rev-vdW-DF2 gives RhCl(CO)$_{2}$* → Rh(CO)$_{2}$* + Cl* on Rh(111) already carrying 5.0 × 10¹⁴ C$_{2}$H$_{5}$/cm² (in-plane cell area 1.01 nm²) a Rh-Cl distance in the transition state (breaking bond) of 2.85 Å, a magnitude of the transition state's imaginary frequency (rigid slab) of 29 cm-1, a net Bader charge on the adsorbate in the transition state of -0.61 e and a zero-point correction to the forward barrier of -0.02 eV.